crystal; method; result
S-for-Si substitution in layer 1 of wide a-Ti₀.₅₀Si₀.₅₀/Si interface sample 3 (site 7, NN: 5 Ti + 2 Si); r2SCAN meta-GGA; "change in volume relative to the undoped structure 1.74 Å3; post-dopant-removal residual energy 0.00023 eV; absolute residual volume change after dopant removal 0.0010 Å3"
Sb substituting for Ge in plane 3 (site 4, 3 Ge and 1 Si neighbors) at the a-Ti₀.₃₃(Si,Ge)0.67/Si₀.₅Ge₀.₅ interface, sample 3; PET-MAD (a learned potential, unrelaxed); bulk-to-site segregation energy -0.277 eV